[MS-PBEl] Nb3Cu2 (I4/mmm), at 4 GPa: DOS within ~0.2 eV of EF = 0.602 states/eV per atom